DFT results

Formula & Symmetry & System & Functional & Remark & Result \\
\hline
murdochite-type Ni6MnO8 & Fm-3m & - & DFT (r2SCAN) & the magnetic order is undecided & net moment 0.20 μB/atom \\
Mg3 Te4 Zn1 & I-42m, No. 121 & - & G₀W₀@r2SCAN (with r2SCAN's spin-orbit coupling added) & - & calculated least direct gap by G0W0 with spin-orbit coupling 3.42 eV; calculated excess of the least direct gap over the band gap by G0W0 with spin-orbit coupling 0.00 eV \\
Ge1 Ta1 & P213, No. 198 & - & r2SCAN, with the LDA for the positron & - & positron lifetime in the perfect crystal 127 ps \\
Al1 Cu1 S1 Se1 & Cc, No. 9 & - & hybrid DFT (HSE06) & - & calculated least direct gap 2.69 eV; calculated band gap with spin-orbit coupling 2.68 eV \\
C2 La1 Li1 N4 & P21/m, No. 11 & (001) surface & DFT (r2SCAN) & - & ionization energy 6.38 eV \\
Ag1 As1 S2 & R-3, No. 148 & - & a search for surface states (r2SCAN+rVV10) & may differ on a face or cut of like energy & calculated semilocal surface band gap 1.32 eV \\
Na3AsS3 & P213 & - & hybrid DFT (HSE06) & - & calculated band gap 3.43 eV \\
B1 C26 Hf27 & Fm-3m, No. 225 & NM calculation & DFT (r2SCAN) & - & volume 12.5 Å³/atom \\
F6 Li1 V1 & C2/m, No. 12 & - & DFT (r2SCAN) & - & net moment 0.00 μB/atom \\
Bi16 Nb1 O48 Sc15 & P1, No. 1 & - & DFT (r2SCAN) & - & density 7.33 g/cm³; energy above competing phases 63 meV/atom; cohesive energy 5.49 eV/atom \\
Ag1 Cl6 Fe2 & C2, No. 5 & - & r2SCAN+U+rVV10 & - & density 3.18 g/cm³; energy above competing phases 70 meV/atom \\
Al1 C2 Zr3 & P-3m1, No. 164 & - & r2SCAN+rVV10 & - & bulk modulus 148 GPa \\